DFT results

| formula | case | functional | remark | monolayer 2D elastic constant C11 [N/m] | monolayer 2D elastic constant C12 [N/m] |
|---|---|---|---|---|---|
| GaSe-type Ga2SSe bilayer (upper layer S-Ga-Ga-Se, lower layer Se-Ga-Ga-S, from the bottom) sliding from AbbA BccB to AbbA CaaC stacking | site order: bottom to top, uppercase = anion | LDA | not checked against measurements | 86.5 | 20.5 |